Q: What does r2SCAN+D3(BJ) give for a (001)-oriented Hf2TiO6 surface in #136 (4.7 Å film)?
A: The ionization potential is 4.41 eV.

Q: What does N12-SX give for the (100) surface of MgHg4Se5 in I-4m2 (4.3 Å film)?
A: The ionization potential is 5.73 eV.

Q: What does optB88-vdW give for a (001)-oriented RbTlAu2I4 surface in #23 (8.7 Å film) (remark: doubtful: the result may owe much to the strain of another method's geometry)?
A: The ionization potential is 5.93 eV.

Task: estimate the GGA-PBEsol result for a (100) film of Ba2Cu2O3 (about 13 Å thick (on the ordered crystal's own axes), with Pb for the outermost Ba).
Answer: ionization potential 4.43 eV

Task: estimate the r²SCAN result for the (100) surface of Mg2SnSiP4 in I-4 (5.8 Å film).
Answer: ionization potential 5.17 eV

Q: What does AM05 give for the (110) surface of RhPSe in P213 (8.2 Å film)?
A: The ionization potential is 4.41 eV.

Q: What does HISS give for a (010)-oriented Ag2SnTe3 surface in #43 (13.5 Å film)?
A: The ionization potential is 5.70 eV.

Task: estimate the N12-SX result for Sb substituting for Bi (site 1 of 2) in a sheet of SnGeBi4Te8 (25% Sb).
Answer: ionization potential 4.99 eV

Task: estimate the r2SCAN+SOC result for a (110)-oriented Mg2Nb2O7 surface in #12 (5.2 Å film).
Answer: ionization potential 7.52 eV

Q: What does BEEF-vdW give for an isolated sheet of VOF2 in #44 (1 layer)?
A: The ionization potential is 7.16 eV.

Q: What does LDA give for the (001) surface of HfSeTe in F-43m (10.9 Å film)?
A: The ionization potential is 5.36 eV.

Task: estimate the HSEsol result for a (010)-oriented Sc2Te3 surface in #12 (12.2 Å film).
Answer: ionization potential 5.39 eV

Q: What does GGA-PBEsol give for a (10-10)-oriented NiPbF6 surface in #148 (6.0 Å film)?
A: The ionization potential is 7.70 eV.

Q: What does LDA give for the (100) surface of AgCuS in Pnma (15.9 Å film)?
A: The ionization potential is 3.85 eV.

Task: estimate the HSE12s result for a (010)-oriented Ba2SrAl2As4 surface in #12 (6.2 Å film).
Answer: ionization potential 3.29 eV

Task: estimate the optB88-vdW result for a (010)-oriented double perovskite Sr2LuBiO6 surface (11.9 Å film).
Answer: ionization potential 5.58 eV

Task: estimate the r²SCAN result for the (100) surface of CsAg3Se2 in C2/m (22.8 Å film).
Answer: ionization potential 3.93 eV

Task: estimate the EV93 result for a (010)-oriented In3GaN2As2 surface in #8 (3.8 Å film).
Answer: ionization potential 4.90 eV

Q: What does optB88-vdW give for the (001) surface of Sr2SnS3 in C2/c (7.9 Å film)?
A: The ionization potential is 3.97 eV.

Q: What does r2SCAN-L give for a (001)-oriented BaH4O2Br2 surface in #15 (15.2 Å film)?
A: The ionization potential is 6.45 eV.

Q: What does r²SCAN give for a (11-20)-oriented LaPdAs surface in #194 (4.4 Å film)?
A: The ionization potential is 4.06 eV.

Task: estimate the r2SCAN+D4 result for cerium at the thorium position in a sheet of Th2S2SeH2 (25% Ce) (remark: doubtful).
Answer: ionization potential 7.54 eV

Q: What does HSE give for a (010)-oriented MnSbS2Cl surface in #62 (3.8 Å film) (remark: not the ground state)?
A: The ionization potential is 6.71 eV.

Task: estimate the r2SCAN+rVV10 result for a (100)-oriented Al3AsSb2 surface in #119 (4.3 Å film).
Answer: ionization potential 5.34 eV